Within ωB97X-D3(BJ), the reactant complex of the gas-phase abstraction Sc(MeCp)3 + OH → Sc(cyclo[C(CH2)CHCHCHCH])(MeCp)2 + H2O (S = 1/2) is found to have a C-H distance (bond that the reaction breaks) of 1.10 Å, a C-H Mayer bond order (bond that the reaction breaks) of 0.93, a O-H distance (bond that the reaction forms) of 2.40 Å and a O-H Mayer bond order (bond that the reaction forms) of 0.00. Within RPBE, CdTe in F-43m (in shear on (001) along [100], other stresses relaxed) (remark: not checked against measurements) is found to have an engineering shear strain at the peak stress of 29.5 %. Within r²SCAN+rVV10, the polar Pca2₁ phase of Hf0.5Zr0.5O2 with 6.25 cat.% Lu and compensating vacancies on 1.56% of O sites ((001) thin film, in-plane biaxial strain +2%, one Hf15Zr15Lu2O63 quasirandom supercell, homogeneous ferroelectric switching along the Pbcm path in which O²⁻ penetrates the cation planes) is found to have a volume per cation site (at the transition state) of 33.58 Å³ and a calculated band gap (at the transition state) of 3.5 eV. The etch step *GaF + F2(g) → *GaF-F + F (on 1 As), where F is shared with Ga (F2 splitting its F-F bond; once the site has reacted with 1 F2) on bare GaAs(110) slab (cell area 1.35 nm²) was studied in r²SCAN+rVV10 (remark: the molecule first splits at other atoms; the saddle covers only a later part of the step; charges from the smooth valence density), where its total Bader charge of the atoms that came from the gas (at the transition state) equals -1.40 e. Ru(acac)3* ⟶ Ru(CH3C(O)CHC(CH2)O)(acac)2* + H* over Ru(0001) at a precoverage of 15.7 Si nm⁻² (1.59 nm² cell, acac: acetylacetonate) was studied in harmonic transition-state theory on RPBE//rev-vdW-DF2 (remark: the search may have missed a lower arrangement of the layer), where its log10 of the backward rate constant in s⁻¹ (300 °C, per site at unit coverages) equals 5.0 and its log10 of the reaction probability per collision from the gas (300 °C) equals -20.9. Within rev-vdW-DF2, atomic Si on the Pt(111) surface (2.1 Si atoms/nm², most stable site) (remark: this method missed its lab check on pure metals) is found to have an adsorption energy (Si taken from solid Si, negative if exothermic) of -1.65 eV. The reaction O-H* + ZrI4 → O-ZrI3* + HI (first ligand exchange) on hydroxylated α-Al2O3(0001), with 15.3 bridging OH per nm² (cell area 1.37 nm²) was studied in transition-state theory on rev-vdW-DF2//r²SCAN+rVV10 (remark: r2SCAN+rVV10 missed its lab check on barriers; a higher saddle may lie on the way; a lower path may exist), where its log10 of the rate constant of crossing the barrier in s⁻¹ (from the adsorbed state, 100 °C) equals -7.0, its log10 of the rate constant of crossing the barrier in s⁻¹ (from the adsorbed state, 200 °C) equals -2.7, its log10 of the rate constant of crossing the barrier in s⁻¹ (from the adsorbed state, 300 °C) equals 0.1 and its log10 of the rate constant of crossing the barrier in s⁻¹ (from the adsorbed state, 400 °C) equals 2.0. Li diffusing by the vacancy mechanism in cubic ScAl in Pm-3m, no. 221 (on the Sc sublattice, in a pair with one Sc vacancy) was studied in PBEsol on r²SCAN geometries (remark: the same calculation in r2SCAN missed its lab check; the whole cell distorts, so it may depend on the cell's size; an upper bound), where its activation energy of diffusion at a fixed vacancy concentration equals 1.75 eV. the gas-phase protolysis Ru(CH3O)F4 + CH3OH → Ru(CH3O)2F3 + HF was studied in collision-limit rate theory on PW6B95-D3(BJ)//ωB97X-D3(BJ) (remark: the same calculation in ωB97M-V missed its lab check on rates; no saddle was found, and the real rate may be far lower; a ground state's spin is unsure; needs a change of spin, so may be far slower), where its log10 of an upper bound on the rate constant in cm³ molecule⁻¹ s⁻¹ (100 °C, quartet path, high-pressure limit) equals -9.4, its log10 of an upper bound on the rate constant in cm³ molecule⁻¹ s⁻¹ (200 °C, quartet path, high-pressure limit) equals -9.4, its log10 of an upper bound on the rate constant in cm³ molecule⁻¹ s⁻¹ (300 °C, quartet path, high-pressure limit) equals -9.4 and its log10 of an upper bound on the rate constant in cm³ molecule⁻¹ s⁻¹ (400 °C, quartet path, high-pressure limit) equals -9.5. MoF6 adsorbate on bixbyite In2O3(111) bearing 3.4 bridging F per nm² from fluorination (coverage 0.56 per nm², reacted: split into MoOF5 (with O from the surface, on In) and F (on In), 1 Mo-F bond opened) was studied in HSE06-D3//r²SCAN+rVV10 (remark: not checked against measurements; other products may be lower), where its reactive adsorption energy from the gas (negative if exothermic) equals -2.68 eV. An In atom (neighbours O at 2.07, 2.07, 2.12 and 2.17 Å; H at 1.88 Å; nearest metal In at 3.14 Å; 1.88 Å from the defect) at an O vacancy holding one H (charge +1; as H on metal; the missing O was bonded to 3 In; nearest metals In at 2.1 Å, In at 2.2 Å, In at 2.5 Å, Zn at 3.1 Å and Zn at 3.1 Å) in amorphous In-Zn oxide (In:Zn = 2:1) was studied in LAK ΔSCF on r²SCAN geometries (remark: not checked against measurements; a learned potential made the glass; without the cell's charged background, about 0.2 eV higher per unit of positive charge), where its core-level In 3d binding-energy shift (relative to its element's mean in the defect-free film) equals -0.09 eV. An H atom (of a hydroxyl; nearest O at 0.982 and 1.81 Å; its O has Ga at 1.95 Å (which has 4 O), In at 2.23 Å (6 O); H at 2.26 Å) at an O vacancy holding two H (charge +2; as one H on metal and a hydroxyl; the missing O was bonded to 1 In and 2 Ga; nearest metals Ga at 1.8 Å, Ga at 1.9 Å, In at 2.3 Å, Ga at 3.1 Å and Ga at 3.3 Å) in amorphous In-Ga oxide (In:Ga = 1:5) was studied in r2SCAN (remark: such values missed their lab check, which had only other elements; a learned potential made the glass), where its quadrupole coupling C_Q of ²H equals 0.237 MHz and its field-gradient asymmetry η equals 0.08.